Simulation summary

According to HSE06, the Cd₂ZnSSe₂(110) surface in Cmc2₁ (12.4 Å thick) has an electron affinity of 4.3 eV.
According to GGA-PBEsol, Fe substituting for Zn in Sc₄ZnN₃ in P6₃/mmc (Fe doping level: 16.7%) has a density of states within about 0.4 eV of the Fermi level of 0.434 states/eV per atom, a spin polarisation near the Fermi level of -18.05 %, a net spin moment of the cell of 2.484 μB and a largest spin moment on one atom of 2.376 μB.
At the HSE06 level, the ZrRuCoGa(110) surface in F4̄3m (8.6 Å thick) (remark: doubtful: it includes the strain energy of another functional's geometry) shows a surface energy of 2.4 J/m².
According to r2SCAN+rVV10, Zr₄Al in I4/m has a theoretical band gap of 0.0 eV.